Computed values

At the B3LYP-D4/C-PCM level, HF2⁻-induced splitting of Al(NH2)2(NH3)-NHAl(NH2)2(NH3) (AlN model cluster) at its Al–N bond under aqueous conditions (3 additional explicit waters, etchant concentration 1 mol/L, via initial coordination of the entering group to the metal) (remark: this method missed its lab check; the metal has fewer neighbors than in many solids, so may react far more easily than its film; the metal may hold too few waters; ωB97M-V's barriers on metals are below measured ones; forms with a further bridge, which can be much lower, were left out) shows a ΔG at 25 °C from the lower to the upper of the two points defining the ωB97M-V barrier of 47.4 kJ mol⁻¹.
According to B3LYP-D4/C-PCM, hydrolysis of the Ge–O bond in the GeO2 cluster model Ge(OH)3-OGe(OH)3 by H2O in aqueous solution (in neat water with 4 additional explicit waters, associative route) (remark: this method missed its lab check) has a ΔG at 25 °C from the lower to the upper of the two points defining the ωB97M-V barrier of 40.1 kJ mol⁻¹.
According to B3LYP-D4/C-PCM, aqueous acid attack by H3O⁺ on cluster-modeled SiGe (SiH2(GeH3)-OH) with hydrolytic Si-O bond rupture (3 additional explicit H₂O, etchant at 1 mol L⁻¹, associative reaction path) (remark: this method missed its lab check; probably too high, as the hydronium must stay beside the bond) has a ΔG at 25 °C from the lower to the upper of the two points defining the ωB97M-V barrier of 50.3 kJ mol⁻¹.
According to B3LYP-D4/C-PCM, hydrolysis of the Zr–O bond in the ZrO2 cluster model Zr(OH)3-OZr(OH)3 by H2O in aqueous solution (no explicit water beyond the model, etchant concentration 1 mol·L⁻¹, hydrolysis mechanism) (remark: this method missed its lab check; the metal has fewer neighbors than in many solids, so may react far more easily than its film; the metal may hold too few waters; ωB97M-V's barriers on metals are below measured ones; forms with a further bridge, which can be much lower, were left out) has a ΔG at 25 °C from the lower to the upper of the two points defining the ωB97M-V barrier of 53.2 kJ mol⁻¹.
At the B3LYP-D4/C-PCM level, the aqueous scission of the germanium–silicon bond in Ge(SiH3)3-SiH3 (a molecular model for SiGe) by HF in the presence of H3O⁺ (3 more waters included explicitly, 1 mol dm⁻³ etchant with its components already associated, proceeds directly with no adduct) (remark: this method missed its lab check; a lower path may exist; ωB97M-V's barriers for Ge and SiGe are far above those from measured etch rates) shows a ΔG at 25 °C from the lower to the upper of the two points defining the ωB97M-V barrier of 204.6 kJ mol⁻¹.
According to B3LYP-D4/C-PCM, aqueous-phase Ti–N bond scission by Cl⁻ in the model cluster Ti(OH)3-NHTi(OH)3 for the oxidised surface of titanium nitride (3 additional explicit waters, etchant concentration 1 mol/L, via initial coordination of the entering group to the metal) (remark: this method missed its lab check; the metal has fewer neighbors than in many solids, so may react far more easily than its film; the metal may hold too few waters; ωB97M-V's barriers on metals are below measured ones; forms with a further bridge, which can be much lower, were left out) has a ΔG at 25 °C from the lower to the upper of the two points defining the ωB97M-V barrier of 23.5 kJ mol⁻¹.
At the B3LYP-D4/C-PCM level, the aqueous cleavage of the Ge-H bond of GeH3-H by F⁻ with NH4⁺ (3 more waters included explicitly, 1 mol dm⁻³ etchant with its components already associated, proceeds directly with no adduct) (remark: this method missed its lab check; ωB97M-V's barriers for Ge and SiGe are far above those from measured etch rates) shows a ΔG at 25 °C from the lower to the upper of the two points defining the ωB97M-V barrier of 152.7 kJ mol⁻¹.
According to B3LYP-D4/C-PCM, Si-H cleavage by HF2⁻(aq) in Si(SiH3)3-H (cluster model for Si) (etchant at 1 mol/L, no additional explicit waters, associative path) (remark: this method missed its lab check; with so few waters the barrier may be far off) has a ΔG at 25 °C from the lower to the upper of the two points defining the ωB97M-V barrier of 85.0 kJ mol⁻¹.
At the B3LYP-D4/C-PCM level, Sn silicate Sn-O scission by OH⁻ (SnF3-OSi(OH)3 cluster, aqueous phase) (extra explicit H2O: 3, etchant: 1 mol/L, reaction type: hydrolysis) (remark: this method missed its lab check; the metal has fewer neighbors than in many solids, so may react far more easily than its film; the metal may hold too few waters; ωB97M-V's barriers on metals are below measured ones; forms with a further bridge, which can be much lower, were left out) shows a ΔG at 25 °C from the lower to the upper of the two points defining the ωB97M-V barrier of 52.4 kJ mol⁻¹.
At the B3LYP-D4/C-PCM level, the aqueous cleavage of the Si-Si bond of SiH2(SiH3)-SiH3 (a cluster model of silicon) by HF2⁻ (6 further explicit waters, etchant at 1 mol/L, associative path) (remark: this method missed its lab check; rough, as its top isn't a saddle) shows a ΔG at 25 °C from the lower to the upper of the two points defining the ωB97M-V barrier of 128.7 kJ mol⁻¹.
According to B3LYP-D4/C-PCM, Si–Si oxidation in SiF3–SiH2SiH3 (Si cluster model) by CH3COOOH(aq) (microsolvated by 3 additional H2O, c(etchant) = 1 mol/L, oxidation in multiple steps) (remark: this method missed its lab check) has a ΔG at 25 °C from the lower to the upper of the two points defining the ωB97M-V barrier of 31.6 kJ mol⁻¹.
At the B3LYP-D4/C-PCM level, Sc silicate Sc-O scission by HF2⁻ (Sc(OH)2(H2O)-OSi(OH)3 cluster, aqueous phase) (3 additional explicit waters, etchant concentration 1 mol/L, via initial coordination of the entering group to the metal) (remark: this method missed its lab check; the metal has fewer neighbors than in many solids, so may react far more easily than its film; the metal may hold too few waters; ωB97M-V's barriers on metals are below measured ones; forms with a further bridge, which can be much lower, were left out) shows a ΔG at 25 °C from the lower to the upper of the two points defining the ωB97M-V barrier of 42.5 kJ mol⁻¹.